First-principles data

1. Al(110) [Fm$\bar{3}$m] on top of BeTe(110) [F$\bar{4}$3m]: r2SCAN+rVV10 (remark: this method failed a lab check: work of separation) interfacial work of separation 0.640 J m-2
2. FeSe$_{2}$(101) [Pnnm] on top of AlP(110) [F$\bar{4}$3m]: r2SCAN+rVV10 interfacial work of separation 0.871 J m-2, minimum distance across the interface d$_{min}$ 2.39 Å, interface dipole -0.237 eV
3. GaSe(0001) [P$\bar{6}$m2] on top of BaO$_{2}$(110) [I4/mmm], fit 2: r2SCAN+rVV10 interfacial work of separation 0.311 J m-2, minimum distance across the interface d$_{min}$ 3.40 Å, interface dipole 0.711 eV
4. R-3m TlErS2(0001) on I41/amd TiO2(101): r2SCAN+rVV10 interfacial work of separation 0.250 J m-2, minimum distance across the interface d$_{min}$ 3.15 Å, interface dipole -0.768 eV
5. Fm-3m MgO(100) on P-43n Ag3PO4(100): r2SCAN+rVV10 interfacial work of separation 0.959 J m-2, minimum distance across the interface d$_{min}$ 2.11 Å, interface dipole -0.274 eV
6. Pmmn CuTe(001) on R-3m B6O(10-11): r2SCAN+rVV10 (remark: this method failed a lab check: work of separation) interfacial work of separation 1.57 J m-2
7. HgCdTe$_{2}$(100) [P$\bar{4}$m2] [zincblende (110)] on top of CuInS$_{2}$(110) [I$\bar{4}$2d]: r2SCAN+rVV10 interfacial work of separation 0.419 J m-2, minimum distance across the interface d$_{min}$ 2.60 Å, interface dipole -0.601 eV
8. Sc$_{2}$Te$_{3}$(001) [Fddd] on top of Ba$_{2}$BiSbO$_{6}$(11$\bar{2}$0) [R$\bar{3}$]: r2SCAN+rVV10 interfacial work of separation 0.999 J m-2, minimum distance across the interface d$_{min}$ 1.89 Å, interface dipole 0.132 eV
9. Pnma GeS(100) on P42/mnm GeO2(100): r2SCAN+rVV10 interfacial work of separation 0.321 J m-2, minimum distance across the interface d$_{min}$ 2.94 Å, interface dipole -0.743 eV
10. Ag(110) [Fm$\bar{3}$m] on top of IrP$_{3}$(110) [Im$\bar{3}$], fit 2: r2SCAN+rVV10 (remark: this method failed a lab check: work of separation) interfacial work of separation 1.86 J m-2
11. LaRh$_{2}$(100) [Fd$\bar{3}$m] on top of Hf$_{5}$Al$_{3}$N(10$\bar{1}$0) [P6$_{3}$/mcm]: r2SCAN+rVV10 interfacial work of separation 3.76 J m-2, minimum distance across the interface d$_{min}$ 2.41 Å, contact potential difference -0.709 eV
12. CuAl$_{2}$(101) [I4/mcm] on top of 6H SiC(10$\bar{1}$0): r2SCAN+rVV10 (remark: this method failed a lab check: work of separation) interfacial work of separation 3.19 J m-2
13. Co$_{2}$MnSi(111) [Fm$\bar{3}$m] on top of Ru(0001) [P6$_{3}$/mmc]: r2SCAN+rVV10 interfacial work of separation 4.65 J m-2, minimum distance across the interface d$_{min}$ 2.21 Å, contact potential difference 0.223 eV
14. SrAgP(10$\bar{1}$0) [P6$_{3}$/mmc] on top of Si(110) [Fd$\bar{3}$m], fit 3: r2SCAN+rVV10 interfacial work of separation 1.41 J m-2, minimum distance across the interface d$_{min}$ 2.26 Å, interface dipole -1.66 eV
15. Na$_{2}$Se(110) [Fm$\bar{3}$m] on top of AgSbF$_{6}$(110) [Ia$\bar{3}$]: r2SCAN+rVV10 interfacial work of separation 1.04 J m-2, minimum distance across the interface d$_{min}$ 2.31 Å, interface dipole -1.67 eV
16. Sr$_{2}$Nb$_{5}$O$_{9}$(001) [P4/mmm] on top of Ir(100) [Fm$\bar{3}$m], fit 2: r2SCAN+rVV10 interfacial work of separation 3.03 J m-2, minimum distance across the interface d$_{min}$ 2.34 Å, contact potential difference -3.00 eV